DFT results

DFT-PBEsol run on TaTi₅N₆ [C2/m, No. 12] finished: mean density of states in a window of roughly ±0.4 eV centred on E_F = 0.431 states/eV per atom
r2SCAN+SOC run on Zn₃AgRh₂ [P4/mmm, No. 123], neutral vacancy on the Rh sublattice (VRh), 24-atom cell finished: mean density of states in a window of roughly ±0.4 eV centred on E_F = 0.289 states/eV per atom